[r2SCAN+rVV10] Pa2OBr8 [Immm]: cell volume per atom = 37 Å3/atom
[DFT (r2SCAN)] Zn₂AuSr₆ [C2/m]: cell volume per atom = 38 Å3/atom